Simulation summary

At the ωB97M-V/C-PCM//B3LYP-D4 with no outer waters level, the aqueous complexation reaction [Mn(H2O)6]³⁺ + HO2⁻ = [Mn(HO2)(H2O)5]²⁺ + H2O (ligand, in any protonation state: peroxide) (remark: the same calculation in ωB97M-V/SMD missed its lab check; spin-contaminated) shows a log K for binding at 25 °C of 46.8.

According to DD-PBE0 on HSE06 geometries, C on N's site next to a vacancy of N in wurtzite AlN (P63mc) (charge +3, spin 1/2, about Cs symmetry, nucleus: Al with 3 N at 1.87 to 1.88 Å and 1 C at 2.08 Å, 2.08 Å from the atom with the most spin, mean of 2 alike) has a quadrupole coupling constant CQ(²⁷Al) of 9.30 MHz and a local spin population from Voronoi analysis of 0.055 electrons.